* CaNiSi2 in Cmmm: PET-OMat-S (machine-learned potential) shear modulus (Hill average) 59.02 GPa, Young's modulus (Hill average) 145.8 GPa, energy relative to the Cmcm structure 41.33 meV/atom, Poisson's ratio (Hill average) 0.235, longitudinal speed of sound in a polycrystal 6.696 km/s, transverse speed of sound in a polycrystal 3.939 km/s
* BaMgCo5P2 in P4/mmm, no. 123: MACE-MPA-0 (machine-learned potential) shear modulus (Hill average) 41.29 GPa, Young's modulus (Hill average) 108.4 GPa, elastic constant C11 164.6 GPa, elastic constant C12 42.79 GPa, elastic constant C13 84.90 GPa, elastic constant C33 116.0 GPa